Crystal  System  Functional  Remark  Result
C-substituted BAs (F-43m, B-site dopant fraction 6.25%, dopant concentration 2.3×10²¹ cm⁻³)  neutral dopants on a regular lattice, r2SCAN cell of the dopant-free crystal, SOC off  TASK on r²SCAN geometries  not checked against measurements; the band is ill-defined at some k-points; the Fermi level is uncertain  Fermi level above the conduction band edge 0.423 eV
substitutionally In-doped MgZnO2 (Pmc21, 12.5% of Mg sites, 2.6×10²¹ cm⁻³)  ordered alloy, periodic dopants in charge state q = 0, undoped lattice parameters from r2SCAN, w/o SOC  TASK on r²SCAN geometries  not checked against measurements  Fermi level above the conduction band edge (undoped host with as many electrons in jellium) 1.511 eV
α-phase Ga2O3 (space group R-3c) with 4.17% of the O atoms replaced by Cl (2.6×10²¹ cm⁻³)  neutral dopants on a regular lattice, r2SCAN cell of the dopant-free crystal, SOC off  LAK on r²SCAN geometries  not checked against measurements  Fermi level above the conduction band edge 1.738 eV
heavily phosphorus-doped In2O3 (Ia-3) with 6.25% indium-site substitution (1.9×10²¹ cm⁻³)  periodic supercell, dopant charge state q = 0, site next to 6 O, undoped r2SCAN cell parameters, site point group 2, SOC not included  r2SCAN  not checked against measurements; the host is distorted throughout the cell; the Fermi level is uncertain  Fermi level above the conduction band edge 2.215 eV
SnO2 (P42/mnm) with As on 2.08% of the Sn sites (5.7×10²⁰ cm⁻³)  periodic array of neutral dopants, at the undoped r2SCAN lattice, no spin-orbit coupling  r2SCAN  not checked against measurements  Fermi level above the conduction band edge (undoped host with as many electrons in jellium) 0.900 eV
α-Ga2O3 (R-3c) with Sn on 1.56% of the Ga sites (6.5×10²⁰ cm⁻³)  periodic array of neutral dopants, at the undoped r2SCAN lattice, no spin-orbit coupling  r2SCAN  not checked against measurements  Fermi level above the conduction band edge (undoped host with as many electrons in rigid bands) 0.883 eV; density of states at the Fermi level (undoped host with as many electrons in rigid bands) 1.3e+21 per eV per cm³
InN:Sn (P6_3mc, N_Sn = 8.9×10²⁰ cm⁻³, substitutional on 2.78% of the In sublattice)  neutral dopants on a regular lattice, r2SCAN cell of the dopant-free crystal, SOC off  r2SCAN  not checked against measurements  Fermi level above the conduction band edge (undoped host with as many electrons in rigid bands) 1.582 eV; density of states at the Fermi level (undoped host with as many electrons in rigid bands) 1.7e+21 per eV per cm³
InSb (space group F-43m) doped with 4.5×10²⁰ cm⁻³ Sn occupying 3.12% of the In sublattice  neutral dopant repeated periodically, cell clamped at the dopant-free r2SCAN+rVV10 lattice, SO coupling ignored  LAK on r²SCAN geometries  not checked against measurements  Fermi level above the conduction band edge (undoped host with as many electrons in rigid bands) 0.861 eV; density of states at the Fermi level (undoped host with as many electrons in rigid bands) 2.7e+21 per eV per cm³